WSSe [Cm], sheet, 1 layer by PBE+D3(BJ) -> mean distance to the nearest neighbour 2.450 Å, height between the outermost atoms 3.408 Å, lattice constant a 3.220 Å, lattice constant b 5.569 Å
GaAl2P3 [P3m1] by DFT-PBEsol -> calculated smallest direct gap 2.023 eV
PdAu [R-3m], (11-20) surface, 8.6 Å film by DFT-PBE -> surface energy 1.3 J/m2
Sr2Co2O5 [P4/mmm, No. 123], Mn at the Co position (4-fold site), 25% Mn substitution by DFT-PBE -> density of states within about 0.4 eV of the Fermi level 0.489 states/eV per atom, spin polarisation near the Fermi level -58.83 %, net spin moment of the cell 12.19 μB, largest spin moment on one atom 3.455 μB
Pt3Pd2 [C2/m, No. 12], (001) slab, 4.4 Å thick layer by DFT-PBEsol -> density of states within about 0.2 eV of the Fermi level 1.969 states/eV per atom
Si4Ge3Sn [P3m1, No. 156] by DFT-PBE -> density of states within about 0.4 eV of the Fermi level 0.079 states/eV per atom
YInScAlN4 [Cm], (010) surface, 5.3 Å film by DFT-PBE -> electron affinity 3.1 eV
In5GaAs6 [Cm, No. 8] by DFT-PBE (remark: without LO-TO splitting) -> highest zone-center phonon frequency 223 cm-1
CsRbOs4O12 [I-4m2] by DFT (r2SCAN) -> density of states within about 0.4 eV of the Fermi level 0.577 states/eV per atom
Cd2SSe [P4/mmm, No. 123], neutral vacancy on the S sublattice, 32-atom host supercell by DFT (r2SCAN) -> density of states within about 0.4 eV of the Fermi level 0.120 states/eV per atom
MnP-type PtSi, neutral vacancy on the Pt sublattice, Pt-rich case, periodic cell with 32 atoms by PET-MAD-S 1.6 (machine-learned potential) -> formation energy 2.0 eV
Ba2ScTaS6 [R-3], (11-20) surface, 14.1 Å film by DFT-PBEsol -> calculated band gap 0.9 eV
AlBN2 [Pmc2_1, No. 26], (010) slab, 10.0 Å thick layer by hybrid DFT (HSE06) -> calculated band gap 3.1 eV
CoNiAs2 [P-3m1, No. 164], (11-20) slab, 7.2 Å thick layer by vdW-DF-C09 (remark: doubtful: it includes the strain energy of another functional's geometry) -> surface energy 1.5 J/m2
Co3Au [Pm-3m] by PET-OMat-S (machine-learned potential) -> shear modulus (Hill average) 87.43 GPa, Young's modulus (Hill average) 225.8 GPa, highest zone-centre vibration of the computed cell 223.8 cm⁻¹, energy of mixing from Au and Co in the Fm-3m structure 139.8 meV/atom, Poisson's ratio (Hill average) 0.292, longitudinal speed of sound in a polycrystal 4.924 km/s
CdSiCTe [R3m], In substituting for Cd, 1 in 7 by DFT (LDA) -> density of states within about 0.4 eV of the Fermi level 0.188 states/eV per atom
WReO6 [P4/mmm, No. 123] by DFT-PBE (remark: doubtful) -> density of states within about 0.4 eV of the Fermi level 0.175 states/eV per atom
K5AuP2 [P63/mmc] by MS2 (remark: doubtful: it includes the strain energy of another functional's geometry) -> formation energy -0.4 eV/atom
RuCuAl4 [I422, No. 97] by vdW-DF-C09 -> density of states within about 0.2 eV of the Fermi level 0.493 states/eV per atom
HfZrH4 [C2/m], (010) surface, 5.3 Å film by PET-MAD-S 1.6 (machine-learned potential) -> surface energy 1.9 J/m2
TaSi4C5 [P3m1], neutral C vacancy (site 1 of 5), 40-atom cell by DFT-PBEsol -> density of states within about 0.4 eV of the Fermi level 0.180 states/eV per atom
MnRh2O4 [Fd-3m, No. 227] by DFT-PBE (remark: not the ground state) -> net magnetic moment 0.7 μB/atom
Th3ScAs4 [Pm-3m] by DFT (r2SCAN) -> volume 26 Å³/atom
ZnFeNiO4 [Imma, No. 74], neutral vacancy on the Fe sublattice, 28-atom host supercell by DFT-PBE -> density of states within about 0.4 eV of the Fermi level 0.489 states/eV per atom, spin polarisation near the Fermi level -70.32 %, net spin moment of the cell 1.994 μB, largest spin moment on one atom 1.649 μB
antifluorite K2O, Cl at the O position, substituted fraction x = 1/8 by PBE0 (remark: doubtful: the moment doesn't fit the electron count, so bands are partly filled on this k-mesh) -> calculated widest gap near the Fermi level 2.309 eV, calculated gap between filled and empty levels 0.000 eV, net spin moment of the cell 0.750 μB, largest spin moment on one atom 0.013 μB
TiO2(B) [C2/m, No. 12], (001) slab, 6.3 Å thick layer by DFT (LDA) -> electron affinity 4.5 eV; vs measured: TiO2 (rutile, P42/mnm): electron affinity = 4 eV (single crystal, derived from Au barrier height, assuming effective mass 9 m0, Au Schottky barrier)
zinc-blende SiGe by rSCAN -> volume 21 Å³/atom
TaWCo6 [P-6m2, No. 187], neutral N at an interstitial site, 24-atom host supercell by DFT-PBEsol -> density of states within about 0.4 eV of the Fermi level 0.887 states/eV per atom, spin polarisation near the Fermi level -5.24 %, net spin moment of the cell 3.794 μB, largest spin moment on one atom 0.294 μB
Pt2SSe2Te [P3m1, No. 156], neutral vacancy on the Pt sublattice (next to 3 S and 3 Te), 24-atom host supercell by PBE+D3(BJ) (remark: doubtful: it relaxed to a cell whose proportions differ from the given one's by over 8%) -> density of states within about 0.4 eV of the Fermi level 0.370 states/eV per atom
Hf3SSe5 [R3, No. 146], two-dimensional (2D) nanosheet, layer number N = 1 by optB88-vdW -> hole mass (harmonic mean over directions) 0.205 m_e
RuCoNi2PtAl5 [Amm2] by DFT-PBE -> formation energy -0.7 eV/atom
ThNi [Pnma, No. 62], (100) slab, 20.8 Å thick layer by DFT-PBEsol -> work function 2.8 eV